* Pd$_6$Pt$_2$Sb (palladium platinum antimonide) in Immm, No. 71: r2SCAN permittivity at 633 nm (ε1) -9.3, permittivity at 633 nm (ε2) 22
* Lu-Pd-Ga compound LuPdGa in Pnma, No. 62: r2SCAN quadrupole coupling size (Pd) 176 MHz, highest NQR line (Pd) 51.6 MHz, field gradient Vzz (Ga) 8.35 ×10²¹ V/m², field gradient's asymmetry (Ga) 0.11, quadrupole coupling size (Ga) 34.5 MHz, highest NQR line (Ga) 17.3 MHz
* Pt2PdSi in Cmcm: r2SCAN elastic constant (C11) 233 GPa, elastic constant (C12) 183 GPa, elastic constant (C13) 211 GPa, elastic constant (C22) 272 GPa, elastic constant (C23) 217 GPa, elastic constant (C33) 278 GPa
* Ni$_3$GaTe$_2$ (nickel gallium telluride) in P6$_3$/mmc, No. 194: r2SCAN+rVV10 bulk modulus 57 GPa
* YbCd(OH)2Cl2 in P3m1: r2SCAN+rVV10 states at Fermi level with spin-orbit coupling 0.61 per eV per atom
* Y$_2$PI$_2$ in P$\bar{3}$m1, No. 164: r2SCAN+rVV10 field gradient Vzz (Y) -0.15 ×10²¹ V/m², field gradient's asymmetry (Y) 0.00, field gradient Vzz (P) 0.25 ×10²¹ V/m², field gradient's asymmetry (P) 0.00, field gradient Vzz (I) 5.21 ×10²¹ V/m², field gradient's asymmetry (I) 0.00
* La$_2$ZnCrO$_6$ (lanthanum zinc chromium oxide) in P$\bar{1}$, No. 2: r2SCAN+U volume 12 Å³ per atom
* SrMg3SnN4 in Cm: r2SCAN volume 14 Å³ per atom
* Hf-Mn-Pt compound HfMn$_3$Pt$_{12}$ in P4/mmm, No. 123: r2SCAN states at the Fermi level 0.69 per eV per atom
* Na$_2$MgMnCl$_6$ (sodium magnesium manganese chloride) in R3, No. 146: r2SCAN+U shifted to the HSE06 gap refractive index at long wavelengths 1.69, electronic permittivity 2.87, refractive index at 589 nm 1.72, birefringence at long wavelengths 0.002, birefringence at 589 nm 0.001, Abbe number 44
* Ni$_{15}$PdGe$_4$ (nickel palladium germanide) in P4/mmm, No. 123: r2SCAN + SOC orbital moments (spins along c, Pd) 0.034 μB, orbital moments (spins along a, Pd) 0.037 μB
* Cu5Ag2 in C2/m: r2SCAN formation energy 0.1 eV per atom